Calculated properties

Compound & Space group & System & Functional & Remark & p-projected spin magnetization within the atom's PAW sphere [electrons] \\
\hline
monoclinic ZrO$_{2}$ & #14 & Sc substituting for Zr (Sc$_\text{Zr}$), charge 0, spin 1/2, about C1 symmetry, nucleus: O with 3 Zr at 2.05 to 2.21 Å, 2.7 Å from the atom with the most spin & hybrid DFT (HSE06) & a lower, rearranged state exists & 0.051 \\